First-principles data

| crystal | space group | case | theory | remark | E_seg (0.0 Å from the fault midplane, coordinated by 3 B + 3 P) [eV] |
|---|---|---|---|---|---|
| BP | F-43m | He interstitial at the (111) coherent twin boundary, rotation twin, charge state 0, relative to the most stable bulk site | HSE06 on r2SCAN geometries (VASP) | not checked against measurements | -0.551 |